Calculated properties

At the r²SCAN level, Rb2Cd2OSe2 [C2/m] shows a calculated smallest direct gap of 1.868 eV.